1. monoclinic CuS (copper monosulfide) (C2/m): DFT (r2SCAN) DOS within ~0.2 eV of EF 0.343 states/eV per atom, average Fermi velocity 4.850 10⁵ m/s
2. orthorhombic H₄CuO₂Cl₂ (Pmna), external pressure of 5 GPa: r2SCAN+rVV10 largest local magnetic moment (spin contribution) 0.663 μ_B
3. rhombohedral CB₄Cl₆O (R3m): CAM-B3LYP calculated min. direct gap 8.646 eV
4. monoclinic K₄AuCuAsP (Cm), external pressure of 1 GPa: N12 average volume per atom 26 Å³ per atom